Simulation summary

Q: What does PET-OMAD-S (machine-learned potential) give for tungsten phosphide (WP2) [Cmc21, #36] (uniaxial strain ε = -1.2% along [100])?
A: The strain energy is 1.514 meV atom⁻¹ and the uniaxial stress (+ tensile, − compressive) is -2.769 GPa.

Q: What does rigid-ion Morse (force field) give for ZrO2 [P42/nmc] (+3% uniaxial strain along [110]) (remark: doubtful)?
A: The strain energy is 18.91 meV atom⁻¹ and the uniaxial stress (+ tensile, − compressive) is 18.13 GPa.

Task: estimate the CHGNet 0.3.0 (machine-learned potential) result for ordered In0.625Ga0.125Al0.25N [Cm, #8] (-2.4% (001) biaxial strain).
Answer: strain energy 8.546 meV atom⁻¹ and ⟨σ_∥⟩ (tension positive) -4.037 GPa

Q: What does CHGNet 0.3.0 (machine-learned potential) give for ordered InP0.5As0.5 [P-4m2, #115] (+1% (001) biaxial strain)?
A: The strain energy is 0.502 meV atom⁻¹ and the ⟨σ_∥⟩ (tension positive) is 0.274 GPa.

Q: What does SevenNet-l3i5 (machine-learned potential) give for ordered ZnSn0.5Ge0.5O3 [R3, #146] (-0.75% (0001) biaxial strain)?
A: The strain energy is 1.415 meV atom⁻¹ and the ⟨σ_∥⟩ (tension positive) is -2.806 GPa.

Q: What does SevenNet-l3i5 (machine-learned potential) give for yttrium manganese cobalt oxide (Y2MnCoO6) [P-6m2, #187] (-2% (11-20) biaxial strain) (remark: not the ground state)?
A: The strain energy is 5.910 meV atom⁻¹ and the ⟨σ_∥⟩ (tension positive) is -3.844 GPa.

Task: estimate the PET-MAD-S 1.6 (machine-learned potential) result for Ga7PAs6 [R3m, #160] ((0001) plane strained biaxially by -3.6%, remaining dimensions unchanged).
Answer: strain energy 33.02 meV atom⁻¹ and ⟨σ_∥⟩ (tension positive) -7.111 GPa

Task: estimate the WC result for copper tin sulfide (Cu2SnS3) [Cc, #9] ((001) plane strained biaxially by +2.4%, remaining dimensions unchanged).
Answer: strain energy 12.48 meV atom⁻¹ and ⟨σ_∥⟩ (tension positive) 3.971 GPa

Task: estimate the PBE+D3(BJ) result for indium telluride (InTe) [C2/m, #12] (-0.75% (001) biaxial strain).
Answer: strain energy 0.642 meV atom⁻¹ and ⟨σ_∥⟩ (tension positive) -0.443 GPa

Task: estimate the AM05 result for ordered Ga0.2Al0.8P [I-4m2, #119] (-0.5% (001) biaxial strain).
Answer: strain energy 0.419 meV atom⁻¹ and ⟨σ_∥⟩ (tension positive) -0.660 GPa

Q: What does GFN1-xTB (tight binding) give for InAlP2 [P-4m2] (-1% biaxial strain in the (001) plane)?
A: The strain energy is 1.312 meV atom⁻¹ and the ⟨σ_∥⟩ (tension positive) is -0.887 GPa.

Task: estimate the PBEsol result for zirconium titanium niobium nitride (ZrTi2Nb2N5) [R3m, #160] (uniaxial strain ε = -1.2% along [0001]).
Answer: strain energy 1.366 meV atom⁻¹ and uniaxial stress (+ tensile, − compressive) -3.263 GPa

Task: estimate the r²SCAN result for ordered Ge0.625Si0.375 [Cm, #8] (+2% (001) biaxial strain).
Answer: strain energy 9.065 meV atom⁻¹ and ⟨σ_∥⟩ (tension positive) 3.358 GPa

Q: What does AM05 give for orthorhombic TiBaO3 (-2.4% (001) biaxial strain)?
A: The strain energy is 16.64 meV atom⁻¹ and the ⟨σ_∥⟩ (tension positive) is -9.021 GPa.

Q: What does MACE-MPA-0 (machine-learned potential) give for titanium niobium aluminum carbide (Ti3Nb3Al2C4) [P-3m1, #164] (+1% (0001) biaxial strain)?
A: The strain energy is 3.421 meV atom⁻¹ and the ⟨σ_∥⟩ (tension positive) is 4.094 GPa.

Q: What does r2SCAN+D4 give for zinc-blende InAs [F-43m] (+2% biaxial strain in the (001) plane)?
A: The strain energy is 5.029 meV atom⁻¹ and the ⟨σ_∥⟩ (tension positive) is 1.432 GPa.

Q: What does LDA give for GaSBr [Pmmn, #59] (uniaxial strain ε = -2.4% along [010])?
A: The strain energy is 2.843 meV atom⁻¹ and the uniaxial stress (+ tensile, − compressive) is -1.732 GPa.

Q: What does WC give for AlBN2 [P3m1] (-2% biaxial strain in the (0001) plane)?
A: The strain energy is 12.61 meV atom⁻¹ and the ⟨σ_∥⟩ (tension positive) is -12.78 GPa.

Task: estimate the PET-MAD-S 1.6 (machine-learned potential) result for NbMo2CN2 [Pm, #6] (-1.2% (001) biaxial strain).
Answer: strain energy 4.796 meV atom⁻¹ and ⟨σ_∥⟩ (tension positive) -5.736 GPa

Q: What does SevenNet-0+D3(BJ) (machine-learned potential) give for orthorhombic SiS2 [Ibam] (+2.4% biaxial strain in the (001) plane, other dimensions held)?
A: The strain energy is 2.102 meV atom⁻¹ and the ⟨σ_∥⟩ (tension positive) is 0.535 GPa.

Task: estimate the PBEsol result for ordered Sc0.8In0.2N [R-3m, #166] (uniaxial strain ε = -1.5% along [11-20]).
Answer: strain energy 3.175 meV atom⁻¹ and uniaxial stress (+ tensile, − compressive) -5.776 GPa

Task: estimate the PET-MAD-S 1.6 (machine-learned potential) result for V2Se8I [I422] (-1.5% uniaxial strain along [110]).
Answer: strain energy 0.507 meV atom⁻¹ and uniaxial stress (+ tensile, − compressive) -0.403 GPa

Q: What does PET-MAD-S 1.6 (machine-learned potential) give for GeSiCSn [P3m1, #156] (+1.6% (0001) biaxial strain)?
A: The strain energy is 6.334 meV atom⁻¹ and the ⟨σ_∥⟩ (tension positive) is 3.359 GPa.

Task: estimate the PET-OMat-S (machine-learned potential) result for Co7Ti4Ge3Si3 [R3m, #160] ((0001) plane strained biaxially by -3%, remaining dimensions unchanged).
Answer: strain energy 34.11 meV atom⁻¹ and ⟨σ_∥⟩ (tension positive) -15.42 GPa